DFT results

At the r2SCAN level, a (110) slab of CaAs₂O₆ in C2/c shows an IP of 7.4 eV.
At the r2SCAN+U level, a (001) slab of manganese orthogermanate in Imma shows an IP of 5.2 eV.
According to r2SCAN, a (001) slab of Gd(CN₂)F in Pnma has an IP of 6.0 eV.
According to r2SCAN+rVV10, a (100) slab of bismuth sulfide in C2/m has an IP of 5.4 eV.
At the r2SCAN level, a (001) slab of sodium aluminum carbide NaAlC in P4/nmm shows an IP of 1.6 eV.
At the r2SCAN+rVV10 level, the (10-14) surface of SrMgS2 in R-3m shows an IP of 5.0 eV.
According to r2SCAN+rVV10, a (0001) slab of BaMg₃(PO₄)₂(SO₄) in P-3 has an IP of 10.0 eV.
According to r2SCAN, a (112) slab of CrVO4-type aluminum phosphate has an IP of 8.1 eV.
According to r2SCAN, a (11-20) slab of Ba₂SrMgSi₂O₈ in P-3m1 has an IP of 5.8 eV.
According to r2SCAN+rVV10, a (0001) slab of Sb(SeO₃)F₃ in R-3m has an IP of 9.1 eV.
According to r2SCAN, a (010) slab of lithium magnesium aluminum oxide LiMg₂AlO₄ in Pmc2₁ has an IP of 4.4 eV.
At the r2SCAN level, a (010) slab of TlAg₂Zn₂(AsO₄)₃ in C2/c shows an IP of 5.9 eV.
At the r2SCAN level, a (120) slab of Cu₇ZnTa₇TcN₁₆ in C2/m shows an IP of 4.2 eV.
According to r2SCAN, the (011) surface of Rb2KHgInTeS3 in P21/c has an IP of 3.9 eV.
At the r2SCAN+rVV10 level, the (001) surface of NbV3O10 in P-4m2 shows an IP of 7.8 eV.
According to r2SCAN, the (010) surface of La2AlRhO6 in Pmc21 has an IP of 4.8 eV.
According to r2SCAN, a (001) slab of Ag₂Cd₂P₃S₉ in C2/m has an IP of 6.3 eV.
At the r2SCAN level, the (0001) surface of Be2TiN2 in P63/mmc shows an IP of 3.0 eV.
At the r2SCAN+rVV10 level, the (0001) surface of CsScO2 in R-3m shows an IP of 2.0 eV.
At the r2SCAN+U+rVV10 level, the (001) surface of Ni(BF4)F in Pnma shows an IP of 9.3 eV.
At the r2SCAN level, the (113) surface of Sr3W2O9 in C2/c shows an IP of 6.9 eV.
According to r2SCAN+U+rVV10, a (10-1) slab of strontium copper niobium oxide Sr₃CuNb₂O₉ in C2/m has an IP of 5.4 eV.
According to r2SCAN+rVV10, the (001) surface of Li2MgGeSe4 in I-42m has an IP of 4.8 eV.
According to r2SCAN+rVV10, a (001) slab of radium nitrate in P2₁/m has an IP of 7.3 eV.
According to r2SCAN+rVV10, the (001) surface of Pb2Bi2Cu2O4TeSe in Pmma has an IP of 2.7 eV.
According to r2SCAN+rVV10, the (010) surface of CsGaTe2 in C2/c has an IP of 4.5 eV.
According to r2SCAN, a (110) slab of half-Heusler TiIrAs in F-43m has an IP of 4.3 eV.
At the r2SCAN level, a (001) slab of KAlGeO₄ in P2₁ shows an IP of 5.5 eV.
According to r2SCAN+rVV10, a (100) slab of lithium magnesium tin selenide Li₂MgSnSe₄ in I-4 has an IP of 6.3 eV.
According to r2SCAN, a (20-1) slab of palladium gallium tin oxide PdGa₂₀Sn₄O₄₀ in C2/m has an IP of 8.1 eV.
According to r2SCAN, a (100) slab of SnGe₁₉Si₁₂ in I-43m has an IP of 4.9 eV.
According to r2SCAN, the (100) surface of Na2MoO4 in Fd-3m has an IP of 6.7 eV.